Calculated properties

Q: What does PBE+D3(BJ) give for WMoS4 [P-6m2, No. 187]?
A: The volume is 17 Å³/atom.

Q: What does HSE give for Li2GaSb [Fm-3m, No. 225]?
A: The computed band gap is 0.2 eV.